Simulation summary

Within DFT (PBEsol), Mn<sub>5</sub>Ga [Cmmm] is found to have a longitudinal sound speed in the polycrystalline material of 6.473 km s⁻¹, an aggregate shear-wave velocity V<sub>S</sub> of 3.429 km s⁻¹ and a Debye temperature from elastic constants of 511.3 K.